Calculated properties

[DFT-r2SCAN] Mo at the symmetric (20-21)[1-210] tilt GB in Ru (hcp), substituting for Ru, 4.18 solute atoms per nm²: shortest Mo-Ru distance = 2.69 Å, shortest Mo-Mo distance = 2.70 Å, Bader charge of the Mo solute = 0.69 e, expansion normal to the boundary, relative to the clean one = 0.04 Å